- non-crystalline SiO2 with 4.1 surface OH groups per square nanometer, reaction O-H* + Ru(tmm)(CO)3 → O-Ru(CO)3(tmm·H)* (Ru(tmm)(CO)3 = tricarbonyl(trimethylenemethane)ruthenium) at a full inhibitor layer of butyltrihydroxysilane (bound by Si(nBu)(OH)3 + H* → SiC4H11O2* + H2O; 2.8 per nm²), less one molecule per cell,, 1.45 nm² slab cell, gas phase at 10 Pa: transition-state theory on optB88-vdW//r²SCAN+rVV10 (remark: not checked against measurements; one patch of a glass that a learned potential made; the slab has a lower form; with estimated vibrations) Ea(from adsorbed state, 250 °C) in the Arrhenius rate law 0.84 eV, log k (base 10, k in s⁻¹) for the surface reaction from the adsorbed state at 250 °C 3.9, log10 kr (reverse reaction, kr in s⁻¹) at 250 °C 4.7, log10 of the site-normalised forward rate (s⁻¹) at 250 °C, reverse step neglected -1.8